crystal & space group & system & theory & remark & result \\
\hline
beta-silicon nitride & - & Si-on-N antisite, ground-state configuration in each charge state & HSE06 & not checked against measurements & ΔE^f (q = -1, E$_{F}$ = E$_{v}$, hydrostatic, ΔV/V$_{0}$ = -1.5%) 278 meV; ΔE^f (q = -1, E$_{F}$ = E$_{v}$, hydrostatic, ΔV/V$_{0}$ = +1.5%) -288 meV; ΔE$_{form}$ (-2% biaxial strain, (001) plane, q = -1, E$_{F}$ at VBM) 453 meV; ΔE$_{form}$ (+2% biaxial strain, (001) plane, q = -1, E$_{F}$ at VBM) -524 meV; change in defect formation energy at -1% strain under uniaxial stress along [100] for charge state -1, most favorable orientation, Fermi level at the VBM -113 meV; change in defect formation energy at +1% strain under uniaxial stress along [100] for charge state -1, most favorable orientation, Fermi level at the VBM -219 meV \\
gaseous MoOBr & - & name: bromooxomolybdenum & ωB97M-V//ωB97X-D3(BJ) & a ground state's spin is unsure & Mo 5s AO contribution to the excess-electron MO (optimized anion) 50 %; Mo 4d AO contribution to the excess-electron MO (optimized anion) 42 %; O 2p AO contribution to the excess-electron MO (optimized anion) 5 %; RMS orbital radius of the additional electron in the relaxed negative ion 1.9 Å \\
the reaction cyclo[C(CHCH2)CH(O)CHCHCHCH]* + O* → cyclo[C(CHCH)CH(O)CHCHCHCH]* + OH* on Ru(10-15) & - & - & r²SCAN+rVV10//rev-vdW-DF2 & not checked against measurements & Δ$_{r}$E for separately adsorbed species 0.25 eV \\
Ni$_{2}$In$_{3}$ & P$\bar{3}$m1 & monocrystalline, zero surface specularity, mean over crystallographic orientations & RPBE + a Boltzmann size-effect model & not checked against measurements; its bulk resistivity comes from a calculation that missed its lab check & ρ$_{film}$ (5 nm, 295 K) 24.5 μΩ-cm; ρ$_{film}$ (10 nm, 295 K) 17.5 μΩ-cm; ρ$_{film}$ (20 nm, 295 K) 13.6 μΩ-cm; ρ$_{film}$ (50 nm, 295 K) 11.2 μΩ-cm \\
amorphous InGaZnO$_{4}$ quenched at 270 K/ps & - & interstitial H (charge 0; as H on metal; nearest metals Zn at 1.7 Å, Zn at 1.7 Å, Zn at 2.6 Å, Zn at 2.7 Å and Zn at 3.0 Å) & r2SCAN & not checked against measurements; a learned potential made the glass; this form is never the stable one in HSE06 & In, Ga and H hyperfine-induced ESR width (SD of the full spectrum about its centre) 9.9 mT; RMS field spread σ$_{B}$ of the whole In, Ga and H EPR hyperfine pattern about its center of gravity (largest single-nucleus contribution excluded) 3.1 mT; spin delocalization (participation ratio, fraction of the ~170-atom cell) 0.048 \\
self-trapped hole center in a-In$_{2}$O$_{3}$ (peroxide configuration, q = +2) & - & location: within a few Å of O (VBM site), original bonds: In 2.05 Å, In 2.07 Å, In 2.08 Å, Fermi level: CBM, reference: defect-free film & HSE06 & a learned potential made the glass; not checked against measurements, and a related check on crystals missed; one site in one model; includes a lasting rearrangement of the glass & E^f (q = +2) 2.18 eV \\
gas-phase reaction Al(CH3CH(CH3)O)(CH3)2 + Si(O)(OSiH3)3 → Al(CH3CH(CH2)O)(CH3)2 + Si(OH)(OSiH3)3 & - & second reactant: a molecular model of a non-bridging oxygen, which is an Si-O radical; surface modeled: silica & PBE0-D3(BJ)//ωB97X-D3(BJ) & not checked against measurements; the pair has a much lower bound form, so the molecule may stay on the site instead & enthalpy change of the reaction at 298 K -79.7 kJ mol⁻¹ \\
wurtzite AlN with hafnium substituted on 6.25% of cation sites and a compensating cation-vacancy concentration of 2.08% of cation sites & - & (0001) epitaxial film, +3% biaxial strain, alloy modeled by one Al$_{44}$Hf$_{3}$N$_{48}$ SQS & r²SCAN+rVV10 & not checked against measurements & clamped static relative permittivity perpendicular to the c axis 8.75; static dielectric constant parallel to c at constant strain, ε$_{∥}$^S 11.03 \\
an isolated pair of neutral Rb and Sr atoms & - & lowest electronic state found, classical scattering by the repulsive part of the potential, by centre-of-mass energy & scalar-relativistic LDA & not checked against measurements & diffusion cross section at 100 eV 5.25 Å²; diffusion cross section at 300 eV 3.08 Å²; diffusion cross section at 1000 eV 1.56 Å²; diffusion cross section at 3000 eV 0.820 Å² \\
interstitial H in amorphous In-Ga-Zn oxide (In:Ga:Zn = 10:1:1) & - & - & DD-PBE0 + transition-state theory with r²SCAN prefactors & a learned potential made the glass; the activation energy is too high, to judge by measurements & standard deviation over samples of the activation energy of the defect's diffusivity at charge +1, 100 to 400 °C 0.21 eV \\
α-quartz SiO2 & P3221 & N on O's site next to N on O's site, charge -1, spin 1/2, about C1 symmetry, nucleus: Si with 3 O at 1.63 Å and 1 N at 1.67 Å, 1.67 Å from the atom with the most spin & PBEsol on HSE06 geometries & HSE06, which gave the structure, may spread the hole too far & Voronoi spin population of the atom 0.017 electrons \\
a free-standing (011) film of 8 cation layers cut from polar orthorhombic (Pca21) HfO2 & - & polar axis c, at +1.5% biaxial strain, with 1 × (OH⁻ added on the positive face and H⁺ added on the negative face) per 38 Å² cell & HSE06 on r²SCAN+rVV10 geometries & not checked against measurements & γ$_{surf}$ (mean of both faces, relative to the equally strained crystal and free H2O at 0 K) 1.15 J/m2; energy relative to the bulk monoclinic (P21/c) phase without strain and free H2O at 0 K 430.5 meV per cation; energy of the corresponding bulk at the same strain with respect to unstrained monoclinic (P21/c) bulk 87.7 meV per cation; E(products) − E(reactants) per pair of charges put on the faces when the bare slab takes up H$_{2}$O -2.435 eV \\
Si (silicon) & - & H in an interstitial position, defect charge +1, concentration 1e20 cm⁻³, carrier-phonon scattering not included & PBEsol (partly with r²SCAN force constants) + T-matrix and Boltzmann transport & the same calculation in r2SCAN missed its lab check on dopants that give free carriers; rough, as an atom is too loosely held to be harmonic; rough, as it relaxed to another structure than r2SCAN's; that move may be an artifact of one k-point; rough, as its distortion may be an artifact of one k-point & LTC at room temperature with the defect modelled as massless and altering only the interatomic force constants 94.0 W/(m K) \\
non-crystalline In–Ga–Zn oxide with [In]:[Ga]:[Zn] = 2:3:1 & - & In atom (neighbours O at 2.10, 2.13, 2.16, 2.21, 2.23 and 2.36 Å; nearest metal Ga at 3.03 Å; 4.51 Å from the defect) at an O vacancy holding one H (charge 0; as H on metal; the missing O was bonded to 2 Ga and 1 Zn; nearest metals Zn at 2.1 Å, In at 2.1 Å, In at 2.5 Å, Ga at 3.2 Å and Ga at 3.6 Å) & HSE06 on r²SCAN geometries & a learned potential made the glass; this form is never the stable one in HSE06 & integrated s spin density within the atom's PAW sphere 0.003 electrons; l = 1 projected spin population in the atom's PAW augmentation sphere 0.001 electrons; spin-up minus spin-down d occupation in the atom's PAW sphere 0.000 electrons \\
OH-covered m-ZrO$_{2}$($\bar{1}$11) with 4.5 nm⁻² bridge-bonded OH & - & etch step *Zr + *OH + HCl(g) + H2O(g) → *Zr-Cl + H2O(g) + H2O(g) (HCl turning OH into H2O, with H2O as the proton's relay), 1.33 nm^2 surface supercell & r²SCAN+rVV10 & not checked against measurements; no saddle was found & activation barrier from the start of the path 0.00 eV \\
4H-silicon carbide & - & substitutional O on the C site next to substitutional B on the C site, 4H polytype, charge 0, spin 1/2, on the hexagonal site of C and the quasi-cubic site of C, about Cs symmetry, nucleus: B with 4 Si at 1.89 to 1.96 Å, part of the defect, 3.16 Å from the atom with the most spin & PBEsol on HSE06 geometries & - & a$_{iso}$(¹¹B) -1.33 MHz; axial part b of the boron-11 hyperfine tensor (where A∥ = a + 2b) 0.66 MHz; ¹¹B nuclear quadrupole coupling eQV_zz/h 0.47 MHz; Voronoi spin population of the atom 0.006 electrons \\
a-Ga-Zn-O (cation ratio Ga:Zn = 1:1) & - & O vacancy holding two H (charge +1; as H2; the missing O was bonded to 2 Ga and 2 Zn; nearest metals Ga at 1.9 Å, Zn at 2.4 Å, Zn at 3.0 Å, Zn at 3.0 Å and Ga at 3.1 Å) & r2SCAN & not checked against measurements; a learned potential made the glass; this form is never the stable one in HSE06 & In, Ga and H hyperfine-induced ESR width (SD of the full spectrum about its centre) 54.5 mT; RMS field spread σ$_{B}$ of the whole In, Ga and H EPR hyperfine pattern about its center of gravity (largest single-nucleus contribution excluded) 12.1 mT; spin delocalization (participation ratio, fraction of the ~160-atom cell) 0.048 \\
zinc-blende GaP & F-43m & vacancy of Ga next to a vacancy of P, charge +2, spin 1, about Cs symmetry, nucleus: Ga with 4 P at 2.35 to 2.37 Å, 4.43 Å from the atom with the most spin, mean of 2 alike & HSE06 & - & Voronoi spin population of the atom 0.004 electrons; PAW-sphere s spin population of the atom -0.003 electrons; local p-channel spin population (PAW-sphere projection) -0.002 electrons; atomic d spin population ρ$_{d}$ (PAW sphere) 0.007 electrons \\
OSG (SiCOH) with one methyl group per three Si atoms (modeled as Si$_{30}$C$_{10}$O$_{55}$H$_{30}$) & - & one H2O molecule, diffusion bottleneck in a single cell, its center 1.13 Å from the closest atom of the guest-free glass, closest contact d(H–O) = 1.84 Å & transition-state theory on r²SCAN+rVV10 & not checked against measurements; the glass is a bond-switching model; may hold only below about 10^4 Pa; uncertain by an order of magnitude or more; a real film may be far more permeable & log₁₀[P/(mol m⁻¹ s⁻¹ Pa⁻¹)] (that cell, dilute gas, 25 °C) -17.9 \\
SiGe (F-43m) with Al on 3.12% of the Si sites (7.3×10²⁰ cm⁻³) & - & ordered alloy, periodic array of neutral dopants, at the undoped r2SCAN lattice, no spin-orbit coupling & HSE06 on r²SCAN geometries & this method missed its lab check & m*$_{opt}$ (holes) 0.325 m_e; ω$_{p}$ (unscreened) 1.76 eV \\
Σ55 (756)[11-2] symmetric tilt grain boundary in fcc Al & - & - & RPBE & the same calculation in r2SCAN missed its lab check & grain boundary energy 0.414 J/m2 \\
rutile TiO$_{2}$ with 1 Ti replaced by Sn in a supercell of 8 formula units & - & strained (101) film, lattice-matched in plane to IrO$_{2}$, P$\bar{1}$ structure & LDA & not checked against measurements; for one orientation of the dopants & calculated electronic band gap 1.95 eV \\
H interstitial in amorphous In-Ga-Zn-O (In:Ga:Zn = 3:1:1) & - & realization no. 1 of the 168-atom cell, electron chemical potential at the CBM, atomic reference ½H$_{2}$ & DD-PBE0 & a learned potential made the glass; not checked against measurements & formation energy at the most stable site in charge state +1 -0.95 eV; energy of formation at the most favourable site (charge -1, only the hydride included at -1) 0.62 eV \\
monoclinic (P21/c) HfO2 with In on 18.8% of the cation sites and compensating vacancies on 4.69% of the O sites & - & stress-free, one quasi-random Hf26In6O61 cell & PBEsol & not checked against measurements & ε$_{∞}$ (mean) 4.82 \\
O vacancy decorated with 2 F near the interface of amorphous SiO$_{2}$ on amorphous InGaZnO$_{4}$ (model no. 2) & - & distance from interface 1 into the amorphous InGaZnO$_{4}$: 6.6 Å & HISS & one site in one model; shallow levels aren't counted & charge state stable throughout the band gap of amorphous InGaZnO$_{4}$ 0.00 e \\
Zn and Hf co-doped wurtzite Al$_{0.75}$Sc$_{0.25}$N (2.08% and 2.08% of cation sites, respectively) & - & cell and ions relaxed to zero stress, single Al$_{34}$Sc$_{12}$HfZnN$_{48}$ SQS cell & r2SCAN & the same calculation in r2SCAN+rVV10 missed its lab check & ε$_{∞}$ perpendicular to c 4.87; electronic contribution-only relative permittivity ε$_{∞}$,33, 3 ∥ c 5.08 \\
bond scission in Al(CH$_{3}$)$_{2}$Cl* forming Al(CH$_{3}$)$_{2}$* + Cl* on Al-terminated θ-CuAl$_{2}$(001) after preadsorption of 21.9 Cu atoms nm⁻² & - & cell cross-section 1.46 nm^2 & harmonic transition-state theory on optB88-vdW//rev-vdW-DF2 & the same calculation in rev-vdW-DF2 missed its lab check on clean surfaces' barriers; the layer has a lower arrangement that the search missed; the barrier may be too high, as the path starts above the reactants' lowest state; the surface itself rearranges; counts from the reactant's rearranged layer; the top may be too high, as its layer is in a higher form than the reactant's; the layer is metastable & common logarithm of the reaction probability per molecule striking the surface from the gas at 300 °C -0.3 \\
a Si dangling bond (backed by three O) with added H near the interface of SiO2 on Si(110) & - & 4.3 Å into the amorphous SiO2 from interface 2 & r2SCAN & one site in one model; a lower structure may be missing; the same calculation in HSE06 missed its lab check & energy of passivation with H$_{2}$ molecules as the source or sink of atoms (E$_{F}$ midway between the Si VBM and CBM, negative if exothermic) -1.76 eV \\
dissociation of adsorbed CH$_{2}$NC(CH$_{3}$)NC into adsorbed CHNC(CH$_{3}$)NC and H on Rh(111) & - & - & harmonic transition-state theory on rev-vdW-DF2 & this method missed its lab check on barriers & base-10 logarithm of the forward reaction rate constant in s⁻¹ at 200 °C 10.3; base-10 logarithm of the forward reaction rate constant in s⁻¹ at 300 °C 10.8; base-10 logarithm of the forward reaction rate constant in s⁻¹ at 400 °C 11.2; log10 of the reverse rate constant in s⁻¹ at 300 °C, per site at unit coverages 7.1 \\
gas-phase electron-impact dissociative ionization TiOF$_{2}$ + e⁻ → O⁺ + TiF$_{2}$ + 2e⁻ & - & - & r²SCAN-D4//ωB97X-D3(BJ) & not checked against measurements & thermochemical reaction threshold ΔE(0 K) 20.64 eV \\
hydroxylated α-Al2O3(0001), with 15.3 bridging OH per nm² & - & O atom (in C2F3O2; bonded to C; accepting an H bond from O) of the adsorbed product of the step OH* + CF3COOH → O2CCF3* + H2O, coverage 0.73 per nm² & r²SCAN ΔSCF on r²SCAN+rVV10 geometries & its lab check passed, but had no case like this; the product may have lower forms; less sure, as electrons probably drifted into a level that the hole pulls down & oxygen 1s ionisation energy referred to the adsorbate-free surface's vacuum level after calibration against a single measured line 536.35 eV; O 1s core-level shift with respect to the substrate line 2.11 eV; final-state contribution to the O 1s core-level shift relative to the substrate peak 0.53 eV \\
gaseous ReO2(OH) & - & name: hydroxodioxorhenium & binary-encounter-Bethe (BEB) theory on Hartree-Fock orbitals with an ωB97M-V threshold & not checked against measurements; Hartree-Fock's electronic state may differ from DFT's & electron-impact total ionization cross section (TICS) at 70 eV 8.10 Å²; electron-impact total ionization cross section (TICS) at 100 eV 8.33 Å²; electron-impact total ionization cross section (TICS) at 200 eV 7.20 Å²; electron-impact total ionization cross section (TICS) at 500 eV 4.53 Å²; electron-impact total ionization cross section (TICS) at 1000 eV 2.83 Å² \\